DFT (r2SCAN) gives the MgYSc(100) surface (space group P4/nmm) (8.4 Å film) a vacuum work function of 3.16 eV.
DFT (r2SCAN) gives a (0001) slab of Cr3N2 (about 7 Å thick, with P for the outermost N) a vacuum work function of 5.50 eV.